Simulation summary

crystal  space group  case  theory  remark  result
InGa6As3Sb4  No. 44  neutral As-site vacancy (site 1 of 3), periodic cell with 28 atoms  hybrid DFT (HSE06)  -  calculated energy of the lowest unoccupied state relative to the highest occupied state 0.000 eV
InGa6As4Sb3  No. 1  neutral Sb-site vacancy (site 1 of 3), periodic cell with 28 atoms  mBEEF  -  calculated energy of the lowest unoccupied state relative to the highest occupied state 0.000 eV
Pb4Sn3S5Se2  No. 8  -  DFT-PBEsol  -  calculated energy of the lowest unoccupied state relative to the highest occupied state 0.017 eV; calculated width of the largest electronic gap close to EF 0.211 eV
UIrGa5  P4/mmm  Al substituting for Ga (12-fold site), 1 in 20  hybrid DFT (HSE06)  -  calculated energy of the lowest unoccupied state relative to the highest occupied state 0.000 eV
Li2MgCdBi2  No. 115  neutral Bi-site vacancy, periodic cell with 24 atoms  hybrid DFT (HSE06)  -  calculated energy of the lowest unoccupied state relative to the highest occupied state 0.000 eV
WMo3S6Te2  No. 156  Fe replacing Mo (site 3 of 3), doped with 8.33% iron  hybrid DFT (HSE06)  -  calculated energy of the lowest unoccupied state relative to the highest occupied state 0.000 eV; M_tot per cell 2 μB; largest local magnetic moment (spin contribution) 3.133 μB
CdIn2SiAs4  No. 121  neutral In-on-Si antisite defect, periodic cell with 32 atoms  DFT-PBEsol  -  calculated energy of the lowest unoccupied state relative to the highest occupied state 0.000 eV
InGa4AlSb6  No. 3  -  DFT-PBEsol  -  calculated energy of the lowest unoccupied state relative to the highest occupied state 0.087 eV
Al3P2Sb  No. 156  -  DFT-PBEsol  -  calculated energy of the lowest unoccupied state relative to the highest occupied state 0.181 eV
scheelite-type SrMoO4  -  Re replacing Sr, 1 out of 4  DD-RSH-CAM  -  calculated energy of the lowest unoccupied state relative to the highest occupied state 3.475 eV; M_tot per cell 1 μB; largest local magnetic moment (spin contribution) 1.739 μB
In3Ga2AlSb6  No. 115  Cd replacing Ga, 1 out of 4  mBEEF  -  calculated energy of the lowest unoccupied state relative to the highest occupied state 0.000 eV
BSe  -  neutral Se-site vacancy in a sheet, periodic cell with 36 atoms  DFT-PBEsol  -  calculated energy of the lowest unoccupied state relative to the highest occupied state 0.649 eV
CrAuSe4  No. 10  Nb replacing Cr, 1 out of 4  hybrid DFT (HSE06)  doubtful: the moment doesn't fit the electron count, so bands are partly filled on this k-mesh  calculated energy of the lowest unoccupied state relative to the highest occupied state 0.000 eV; M_tot per cell 2.5 μB; largest local magnetic moment (spin contribution) 3.127 μB
Sc2GaAl3N6  No. 99  Pb replacing Al (site 3 of 3), 1 out of 12  hybrid DFT (HSE06)  -  calculated energy of the lowest unoccupied state relative to the highest occupied state 0.000 eV
TaTe2Br2  No. 12  I replacing Te (4-fold site), 1 out of 16  DFT (LDA)  -  calculated energy of the lowest unoccupied state relative to the highest occupied state 0.000 eV
CuC3NH4I  -  neutral N-site vacancy in a sheet, periodic cell with 40 atoms  hybrid DFT (HSE06)  -  calculated energy of the lowest unoccupied state relative to the highest occupied state 0.680 eV; M_tot per cell 1 μB; largest local magnetic moment (spin contribution) 0.093 μB
orthorhombic MgSiN2  No. 33  Mo replacing Si, 1 out of 8  DD-r²SCANH  -  calculated energy of the lowest unoccupied state relative to the highest occupied state 3.373 eV; M_tot per cell 2 μB; largest local magnetic moment (spin contribution) 1.602 μB
In8As3Sb5  No. 160  neutral In-site vacancy (site 6 of 8), periodic cell with 48 atoms  DFT (LDA)  -  calculated energy of the lowest unoccupied state relative to the highest occupied state 0.000 eV
MgPbSn4Se6  No. 10  -  WC  doubtful: the k-points may have missed a band edge, or a crossing of bands  calculated energy of the lowest unoccupied state relative to the highest occupied state 0.033 eV
cubic pyrochlore Ca2Ta2O7  -  Au replacing Ta, 1 out of 8  B3LYP  -  calculated energy of the lowest unoccupied state relative to the highest occupied state 1.619 eV
H2Cu3O2F4  P21/c  neutral O vacancy, 44-atom cell  hybrid DFT (HSE06)  not the ground state  calculated energy of the lowest unoccupied state relative to the highest occupied state 0.531 eV; M_tot per cell 10 μB; largest local magnetic moment (spin contribution) 0.815 μB
Hf2Zr2S7Se  P3m1  P substituting for S (site 1 of 7), 1 in 28  DFT (LDA)  -  calculated energy of the lowest unoccupied state relative to the highest occupied state 0.000 eV
stannite Cu2ZnGeS4  No. 121  Fe replacing Cu, 1 out of 10  hybrid DFT (HSE06)  -  calculated energy of the lowest unoccupied state relative to the highest occupied state 0.946 eV; M_tot per cell 3 μB; largest local magnetic moment (spin contribution) 2.773 μB
Cd3Hg2SeTe4  No. 160  Cl replacing Te (next to 1 Cd and 3 Hg), 1 out of 16  DFT-PBEsol  -  calculated energy of the lowest unoccupied state relative to the highest occupied state 0.000 eV
chalcopyrite AgAlS2  -  Fe replacing Al, doped with 10% iron  DFT (LDA)  -  calculated energy of the lowest unoccupied state relative to the highest occupied state 0.343 eV
chalcopyrite CuGaTe2  -  Sn replacing Ga, biaxial ε∥ = +2% on (001), 25% Sn  DFT (LDA)  -  calculated energy of the lowest unoccupied state relative to the highest occupied state 0.000 eV
KMg2Cd2As3  No. 166  neutral As-site vacancy (4-fold site), periodic cell with 32 atoms  AM05  -  calculated energy of the lowest unoccupied state relative to the highest occupied state 0.000 eV
zinc-blende CdS  -  Fe replacing Cd, 1 out of 16  B3PW91  -  calculated energy of the lowest unoccupied state relative to the highest occupied state 1.344 eV; M_tot per cell 4 μB; largest local magnetic moment (spin contribution) 3.508 μB
CsBi2Br7  No. 2  Sn replacing Bi (site 2 of 2), 1 out of 8  DD-r²SCANH  -  calculated energy of the lowest unoccupied state relative to the highest occupied state 1.802 eV; M_tot per cell 1 μB; largest local magnetic moment (spin contribution) 0.271 μB
Mg5CuO6  No. 12  Au replacing Cu, 1 out of 4  HISS  -  calculated energy of the lowest unoccupied state relative to the highest occupied state 3.296 eV; largest local magnetic moment (spin contribution) 0.789 μB
Zr2SnPtSe8  P3m1  -  HSE06+D3(BJ)  -  calculated energy of the lowest unoccupied state relative to the highest occupied state 0.196 eV; calculated width of the largest electronic gap close to EF 0.511 eV
β-InSe  P63/mmc  Co substituting for Se, 25% Co  hybrid DFT (HSE06)  -  calculated energy of the lowest unoccupied state relative to the highest occupied state 0.000 eV